Calculated properties

| compound | space group | system | theory | remark | result |
|---|---|---|---|---|---|
| Si–O bond cleavage in Si(OSiH3)(OH)2-OSiH3 (SiO2 cluster model) by HF with HCl in aqueous solution | - | extra explicit H2O: 3, etchant: 1 mol/L, preassociated, mechanism: associative | B3LYP-D4/C-PCM | this method missed its lab check | Gibbs energy rise at 25 °C (between the two points that set ωB97M-V's barrier) 67.0 kJ/mol |
| IGZO (InGaZnO4) | P2/m, no. 10 | (Li_Zn + W_In) complex, no cation disorder, lowest-energy defect geometry at each charge | hybrid DFT (HSE06) | the supercell may bias an open shell's anisotropy; not checked against measurements | slope of the formation energy with tensile biaxial strain in the (001) plane (charge +1, Fermi level at the valence band top) 132 meV/%; slope of the formation energy with tensile strain under uniaxial stress along [100] (charge +1, Fermi level at the valence band top) 26 meV/% |
| amorphous Si3N4 with 4.3 NH2 and 4.3 NH per nm² | - | reaction OctPO3H2 → C8H18O3P* + H* (by O-H scission, opening one of the surface's Si-N bonds; OctPO3H2 = octylphosphonic acid), 2.33 nm² cell | HSE06-D3(BJ)//r2SCAN+rVV10 | r2SCAN+rVV10 missed its lab check on barriers; a higher saddle may lie on the way; its edge-sharing tetrahedra may be unusually reactive; one patch of a glass that a learned potential made; the slab has a lower form | activation barrier (from the adsorbed state) 0.23 eV; transition-state energy (relative to the separated reactants) -1.82 eV; largest barrier from a minimum on the path itself 0.22 eV |
| La-doped m-ZrO2 (P21/c), 6.25 cat% La, with 1.56% compensating O vacancies | - | in-plane cell vectors of the polar phase's (001) plane scaled by -3% biaxial strain, own orientation of lowest energy, one special quasi-random Zr30La2O63 cell | DFT (PBEsol) | not checked against measurements | calculated band gap (counting any defect levels) 3.52 eV |